Calculated properties

| Crystal | Space group | System | Theory | Remark | Result |
|---|---|---|---|---|---|
| rutile SnO2 | P42/mnm | Al incorporated on the Sn sublattice (AlSn), charge +1, spin 1, about C1 symmetry, nucleus: Sn with 6 O at 2.02 to 2.24 Å, 2.24 Å from the atom with the most spin | HSE06 | the isotropic part lacks core polarization | isotropic ¹¹⁹Sn hyperfine coupling a 49.6 MHz; axial ¹¹⁹Sn hyperfine coupling b (A∥ = a + 2b) 2.80 MHz |
| elementary step COH* → OH* + C* on NbSi2(10-12) with Si termination | - | - | harmonic transition-state theory on r²SCAN+rVV10//rev-vdW-DF2 | the same calculation in rev-vdW-DF2 missed its lab check on barriers | log10 of the forward rate constant in s⁻¹ (200 °C) 5.4; log10 of the forward rate constant in s⁻¹ (300 °C) 6.7; log10 of the forward rate constant in s⁻¹ (400 °C) 7.6; log10 of the backward rate constant in s⁻¹ (300 °C, per site at unit coverages) -5.4 |
| (001) silicon with a Si2N2O overlayer | - | Si dangling bond (backed by three Si, a centre of the Pb family) near the interface, 0.8 Å into the Si from interface 1, total charge +1, reaction: Si-H + H on an anion → bare Si + H2 | r2SCAN | one path at one site in one model; the same calculation in HSE06 missed its lab check | energy of the initial state relative to the neutral dangling bond alone, H2 in the gas and a hole at the valence edge of Si 0.35 eV; energy of the transition state relative to the neutral dangling bond alone, H2 in the gas and a hole at the valence edge of Si 0.80 eV; energy of the final state relative to the neutral dangling bond alone, H2 in the gas and a hole at the valence edge of Si 0.42 eV |
| (0001) face of ruthenium with 25% of its hcp hollows filled by oxygen in a 2×2 superstructure | - | N atom (in C2H6N; bonded to 2 C, and to 2 Ru of the surface) of the adsorbed product of the step SiMe3(NMe2) → SiMe3* + NMe2*, adsorption density 0.99 nm⁻² | r²SCAN+rVV10 | the product may have lower forms | shortest bond length N-C 1.46 Å; longest bond length N-C 1.47 Å; shortest bond length N-Ru (to the surface) 2.13 Å; longest bond length N-Ru (to the surface) 2.14 Å; height above the adsorbate-free surface's top heavy atom 0.6 Å |